With DFT (PBEsol), we obtain for the band of the rock of NH2 bonded to Hf (one mode per cell) at the reacting site after the step O-HfCl3* + NH3 → O-HfCl2(NH2)* + HCl (earlier: HfCl4 binds at O-H and loses Cl as HCl) on α-cristobalite SiO2(101) with 4.9 single silanols per nm² (1.6 nm² cell) (remark: such values missed their lab check in r2SCAN+rVV10; the product may have lower forms) a ν̃_harm of 596 cm⁻¹.
Calculations on Sn on Si's site next to interstitial N in diamond cubic Si [Fd-3m] (charge 0, Cs symmetry, local vibrational mode: the 2nd highest of 3) with r2SCAN meta-GGA yield a ν_harm of 789 cm⁻¹, a harmonic frequency calculated in the 64-atom host supercell with one k-point of 780 cm⁻¹, a harmonic LVM frequency (defect nitrogen as ¹⁵N instead of ¹⁴N) of 770 cm⁻¹ and a harmonic frequency with one ²⁸Si atom 1.73 Å from the defect's N replaced by ³⁰Si of 785 cm⁻¹.